At the PBEsol level, ruthenium replacing silicon in zincblende Ge0.5Si0.5 (F-43m) (modeled as ordered, uncharged defect) (remark: from a small supercell, whose images affect the defect strongly) shows an on-site IFC of Ru (isotropic) of 16.7 eV/Å².